[r²SCAN+rVV10] ZnSnO₃ glass, reaction Sn-O + H2O → Sn-OH + H-O of one molecule with one Sn-O bond, at one 2.13 Å bond picked as typical, with the attacked Sn bonded to 6 O, and the leaving O to 1 Zn and 2 Sn at angles of 102° and 134° to the bond, in the product (remark: a learned potential made the glass; other bonds change too; the molecule falls apart with no barrier; the attacked bond doesn't fully break): Sn···O separation of the attacked centre and the leaving atom = 2.38 Å, distance of the molecule's oxygen atom from the attacked tin atom = 2.01 Å, distance d(O–H) between the molecule's O and the H being transferred = 3.31 Å, distance between the leaving O and the transferred H = 1.00 Å